First-principles data

Crystal, Space group, System, Theory, Remark, Result, experiment
Al4PAs3, "Pmm2, #25", "-2.4% biaxial strain in (001), no Poisson relaxation", DFT (PBE), -, calculated band gap 1.27 eV, -
WHf4C5, "R-3m, #166", uniaxially strained by +1.6% along [0001], PET-MAD-S 1.6 (machine-learned potential), -, "energy relative to the unstrained cell 3.376 meV/atom; uniaxial stress, positive in tension 5.725 GPa", -
R8 Si, "R-3, #148", -, PET-MAD-S 1.6 (machine-learned potential), -, elastic constant C44 62.32 GPa, -
Zr3C, "P6322, #182", -, SevenNet-l3i5 (machine-learned potential), without LO-TO splitting, highest zone-center phonon 436 cm-1, -
body-centered cubic Mo, -, -, DFT (PBE), -, density of states within about 0.2 eV of the Fermi level 0.615 states/eV per atom; mean Fermi velocity 8.060 10⁵ m/s; shear modulus (Hill average) 120.7 GPa; Young's modulus (Hill average) 314.8 GPa; elastic constant C11 469.9 GPa; elastic constant C12 166.2 GPa, "shear modulus = 122 GPa (298 K), Young's modulus = 324 GPa (bcc, 298 K), C11 = 460 GPa (bcc, single crystal, 298 K), C12 = 172 GPa (single crystal, 293 K)"
Co3P2O9, "I4cm, #108", -, PBE+U, -, formation energy -1.96 eV/atom, -
In8Te2Se5S, Pm, -, PBE+D3(BJ), -, formation energy -0.42 eV/atom, -
Hf3Ca3Ge2C2, "P-4m2, #115", -, r2SCAN meta-GGA, -, density of states within about 0.2 eV of the Fermi level 0.464 states/eV per atom, -
ScAlO3, R32, "+1.5% biaxial strain in the (10-10) plane, other dimensions held", PET-OMAD-S (machine-learned potential), -, "energy relative to the unstrained cell 6.384 meV/atom; mean in-plane stress, positive in tension 6.566 GPa", -
GeSiC2, "R3m, #160", -, GFN1-xTB (tight binding), doubtful: it relaxed to a cell whose proportions differ from the given one's by over 8%, volume 18.2 Å³/atom, -
MgZn3Te4, I-42m, -, DFT (PBEsol), -, volume 29.3 Å³/atom, -
Mg2ZrTiO6, Amm2, -, RPBE, -, formation energy -2.70 eV/atom, -
Zn2CdMgS4, "P3m1, #156", uniaxially strained by -0.75% along [11-20], DFT (PBE), -, "hole mass (harmonic mean over directions) 0.533 m_e; energy relative to the unstrained cell 0.327 meV/atom; uniaxial stress, positive in tension -0.512 GPa", -
MoW2, "P-3m1, #164", "biaxial ε∥ = +1.5%, (0001) plane", DFT (PBEsol), without LO-TO splitting, highest zone-center phonon 218 cm-1, -
Sn2Mn3Ti3, "P-6m2, #187", -, DFT (PBE), -, magnetic moment 0.45 μB/atom, -
Ca2CdZnO4, P4/mmm, -, SevenNet-0 (machine-learned potential), -, volume 13.1 Å³/atom, -